Calculated properties

PbAs2S4 in Pnma (at 8 GPa) was studied in HSE06@PBE, where its calculated bandgap energy equals 0.87 eV.
Within PBEsol, SbPS4 in P3m1 is found to have a calculated bandgap energy of 0.00 eV.